DFT results

At the r2SCAN+rVV10 level, potassium disulfide (P-62m) shows an rms thermal displacement of K atoms parallel to c at 298 K of 0.153 Å, a root-mean-square displacement of potassium perpendicular to the c axis at 298 K of 0.143 Å, an rms thermal displacement of S atoms parallel to c at 298 K of 0.133 Å and a root-mean-square displacement of sulfur perpendicular to the c axis at 298 K of 0.146 Å.
At the r2SCAN+rVV10 level, CsDyCdSe3 (Cmcm) shows a Cd a-axis RMS displacement at 298 K of 0.112 Å, a root mean square displacement (RMSD) of Cd along the crystallographic b axis at 298 K of 0.142 Å, an rms thermal displacement of Cd atoms parallel to c at 298 K of 0.102 Å, a Se a-axis RMS displacement at 298 K of 0.104 Å, a root mean square displacement (RMSD) of Se along the crystallographic b axis at 298 K of 0.115 Å and an rms thermal displacement of Se atoms parallel to c at 298 K of 0.105 Å.
According to r²SCAN, ordered NiGe<sub>0.75</sub>Si<sub>0.25</sub> (P2<sub>1</sub>/m) has a Si a-axis RMS displacement at 298 K of 0.074 Å, a root mean square displacement (RMSD) of Si along the crystallographic b axis at 298 K of 0.073 Å and an rms thermal displacement of Si atoms parallel to c at 298 K of 0.076 Å.
According to r²SCAN, LaIn3S6 (P21/m) has a La a-axis RMS displacement at 298 K of 0.092 Å, a root mean square displacement (RMSD) of La along the crystallographic b axis at 298 K of 0.077 Å, an rms thermal displacement of La atoms parallel to c at 298 K of 0.097 Å, an In a-axis RMS displacement at 298 K of 0.109 Å, a root mean square displacement (RMSD) of In along the crystallographic b axis at 298 K of 0.098 Å and an rms thermal displacement of In atoms parallel to c at 298 K of 0.126 Å.
According to r²SCAN, Cu<sub>2</sub>ZnSnSeS<sub>3</sub> (P1) has a Sn a-axis RMS displacement at 298 K of 0.095 Å, a root mean square displacement (RMSD) of Sn along the crystallographic b axis at 298 K of 0.095 Å, an rms thermal displacement of Sn atoms parallel to c at 298 K of 0.092 Å, a Se a-axis RMS displacement at 298 K of 0.099 Å, a root mean square displacement (RMSD) of Se along the crystallographic b axis at 298 K of 0.095 Å and an rms thermal displacement of Se atoms parallel to c at 298 K of 0.093 Å.
According to r²SCAN, BaFeN<sub>2</sub> (C2/c) has a N a-axis RMS displacement at 298 K of 0.101 Å, a root mean square displacement (RMSD) of N along the crystallographic b axis at 298 K of 0.114 Å and an rms thermal displacement of N atoms parallel to c at 298 K of 0.098 Å.
According to r2SCAN+rVV10, GaTeCl (Pnnm) has a Cl a-axis RMS displacement at 298 K of 0.132 Å, a root mean square displacement (RMSD) of Cl along the crystallographic b axis at 298 K of 0.146 Å and an rms thermal displacement of Cl atoms parallel to c at 298 K of 0.189 Å.
According to r2SCAN+U, MgNiF<sub>4</sub> (I4<sub>1</sub>md) has an rms thermal displacement of Mg atoms parallel to c at 298 K of 0.072 Å, a root-mean-square displacement of magnesium perpendicular to the c axis at 298 K of 0.080 Å, an rms thermal displacement of Ni atoms parallel to c at 298 K of 0.067 Å, a root-mean-square displacement of nickel perpendicular to the c axis at 298 K of 0.073 Å, an rms thermal displacement of F atoms parallel to c at 298 K of 0.083 Å and a root-mean-square displacement of fluorine perpendicular to the c axis at 298 K of 0.098 Å.
At the r²SCAN level, Ba<sub>4</sub>InIrO<sub>8</sub> (Cmmm) shows a Ba a-axis RMS displacement at 298 K of 0.088 Å, a root mean square displacement (RMSD) of Ba along the crystallographic b axis at 298 K of 0.074 Å, an rms thermal displacement of Ba atoms parallel to c at 298 K of 0.089 Å, an In a-axis RMS displacement at 298 K of 0.063 Å, a root mean square displacement (RMSD) of In along the crystallographic b axis at 298 K of 0.067 Å and an rms thermal displacement of In atoms parallel to c at 298 K of 0.063 Å.
According to r²SCAN, epsilon-tantalum mononitride (P-62m) has an rms thermal displacement of Ta atoms parallel to c at 298 K of 0.040 Å, a root-mean-square displacement of tantalum perpendicular to the c axis at 298 K of 0.043 Å, an rms thermal displacement of N atoms parallel to c at 298 K of 0.054 Å and a root-mean-square displacement of nitrogen perpendicular to the c axis at 298 K of 0.054 Å.
According to r2SCAN+U, Cs<sub>2</sub>RbV<sub>3</sub>F<sub>12</sub> (P-1) has a Cs a-axis RMS displacement at 298 K of 0.150 Å, a root mean square displacement (RMSD) of Cs along the crystallographic b axis at 298 K of 0.163 Å, an rms thermal displacement of Cs atoms parallel to c at 298 K of 0.163 Å, a Rb a-axis RMS displacement at 298 K of 0.127 Å, a root mean square displacement (RMSD) of Rb along the crystallographic b axis at 298 K of 0.127 Å and an rms thermal displacement of Rb atoms parallel to c at 298 K of 0.125 Å.
At the r²SCAN level, BaPt<sub>4</sub>As<sub>6</sub> (C2/c) shows an As a-axis RMS displacement at 298 K of 0.066 Å, a root mean square displacement (RMSD) of As along the crystallographic b axis at 298 K of 0.065 Å and an rms thermal displacement of As atoms parallel to c at 298 K of 0.065 Å.
At the r2SCAN+rVV10 level, Ca<sub>2</sub>SnTe<sub>3</sub> (Immm) shows a Te a-axis RMS displacement at 298 K of 0.101 Å, a root mean square displacement (RMSD) of Te along the crystallographic b axis at 298 K of 0.110 Å and an rms thermal displacement of Te atoms parallel to c at 298 K of 0.102 Å.
According to r²SCAN, triclinic KZnB3O6 (P-1) has a B a-axis RMS displacement at 298 K of 0.097 Å, a root mean square displacement (RMSD) of B along the crystallographic b axis at 298 K of 0.089 Å, an rms thermal displacement of B atoms parallel to c at 298 K of 0.088 Å, an O a-axis RMS displacement at 298 K of 0.119 Å, a root mean square displacement (RMSD) of O along the crystallographic b axis at 298 K of 0.099 Å and an rms thermal displacement of O atoms parallel to c at 298 K of 0.100 Å.
At the r²SCAN level, Ba2Ta2O7 (Cmcm) shows an O a-axis RMS displacement at 298 K of 0.079 Å, a root mean square displacement (RMSD) of O along the crystallographic b axis at 298 K of 0.090 Å and an rms thermal displacement of O atoms parallel to c at 298 K of 0.088 Å.
According to r²SCAN, Cu<sub>2</sub>MgO<sub>4</sub> (I4<sub>1</sub>/a) has an rms thermal displacement of Cu atoms parallel to c at 298 K of 0.058 Å, a root-mean-square displacement of copper perpendicular to the c axis at 298 K of 0.065 Å, an rms thermal displacement of Mg atoms parallel to c at 298 K of 0.119 Å, a root-mean-square displacement of magnesium perpendicular to the c axis at 298 K of 0.082 Å, an rms thermal displacement of O atoms parallel to c at 298 K of 0.071 Å and a root-mean-square displacement of oxygen perpendicular to the c axis at 298 K of 0.079 Å.